DFT results

According to binary-encounter-Bethe (BEB) theory on Hartree-Fock orbitals with an ωB97M-V threshold, gaseous InCl2(StBu) (name: (tert-butanethiolato)dichloroindium) (remark: not checked against measurements) has a kiz (Maxwellian, Te = 2 eV) of 4.6e-16 m³/s, a kiz (Maxwellian, Te = 3 eV) of 4.1e-15 m³/s, a kiz (Maxwellian, Te = 5 eV) of 2.9e-14 m³/s and a kiz (Maxwellian, Te = 10 eV) of 1.6e-13 m³/s.
According to optB88-vdW//r2SCAN+rVV10, the reaction [C2H3O2]* + RuCpEt(CO)2 → [C2H3O2]Ru(C5H5)Et(CO)* + CO (RuCpEt(CO)2 = dicarbonyl(cyclopentadienyl)(ethyl)ruthenium) at a full inhibitor layer of acetic acid (bound by AcOH + NH2* → C2H3O2* + NH3; 4.3 per nm²) on amorphous Si3N4 with 4.3 NH2 and 4.3 NH per nm² (1.16 nm² cell) (remark: not checked against measurements; its edge-sharing tetrahedra may be unusually reactive; one patch of a glass that a learned potential made; the slab has a lower form) has a reaction energy from the separated reactants to the adsorbed products of 0.81 eV.